{"compound": "amorphous In-Ga-Zn-O (In:Ga:Zn = 1:3:6)", "system": "Ga atom (neighbours O at 1.88, 1.90 and 1.90 Å; H at 2.13 Å; nearest metal Zn at 2.72 Å; 1.7 Å from the defect) with the most spin in its sphere at an O vacancy holding one H (charge 0; as H on metal; the missing O was bonded to 1 Ga and 2 Zn; nearest metals Ga at 1.7 Å, Zn at 1.8 Å, Zn at 2.2 Å, Zn at 2.6 Å and Ga at 3.2 Å)", "method": "HSE06 on r2SCAN geometries", "remark": "not checked against measurements; a learned potential made the glass; this method's Ga and In couplings were 30 to 70% too small in two measured radicals; the isotropic part lacks core polarization; this form is never the stable one in HSE06", "A_iso(⁶⁹Ga) [MHz]": 2340, "smallest-magnitude ⁶⁹Ga A-tensor principal value [MHz]": 2273, "intermediate-magnitude principal value of the ⁶⁹Ga hyperfine tensor [MHz]": 2274, "principal ⁶⁹Ga HFCC (largest in magnitude) [MHz]": 2474}
{"compound": "amorphous ternary oxide containing gallium and zinc in a mole ratio of 5 to 1", "system": "Ga atom (neighbours O at 1.84, 1.84, 1.86 and 1.92 Å; nearest metal Ga at 3.03 Å; 3.19 Å from the defect) at an O vacancy (charge +1; the missing O was bonded to 2 Ga and 1 Zn; nearest metals Ga at 1.8 Å, Ga at 2.1 Å, Zn at 2.4 Å, Ga at 2.8 Å and Ga at 3.2 Å)", "method": "HSE06 on r2SCAN geometries", "remark": "not checked against measurements; a learned potential made the glass; this method's Ga and In couplings were 30 to 70% too small in two measured radicals; the isotropic part lacks core polarization; this form is never the stable one in HSE06", "A_iso(⁶⁹Ga) [MHz]": 82.5, "smallest-magnitude ⁶⁹Ga A-tensor principal value [MHz]": 81.6, "intermediate-magnitude principal value of the ⁶⁹Ga hyperfine tensor [MHz]": 82.4, "principal ⁶⁹Ga HFCC (largest in magnitude) [MHz]": 83.4}